Crystal; Method; Bulk modulus [GPa]; lab value
cyanospinel K₂Zn(CN)₄; BEEF-vdW; 18; -
rocksalt ZrC; r²SCAN+rVV10; 234; bulk modulus = 226 GPa (initial value from lattice parameter compression, shock-based marker pressure scale, high-pressure X-ray diffraction)